Computed values

crystal & case & method & remark & ²⁷Al quadrupolar coupling constant [MHz] & asymmetry of the EFG tensor & net spin within the atom's Voronoi cell [electrons] \\
\hline
low quartz (SiO2) & complex of substitutional Al on the Si site and substitutional As on the Si site, charge -1, spin 1/2, about C1 symmetry, nucleus: Al with 4 O at 1.72 to 1.75 Å, part of the defect, 3.15 Å from the atom with the most spin & HSE06 & this charge is never the stable one & 3.51 & 0.70 & 0.001 \\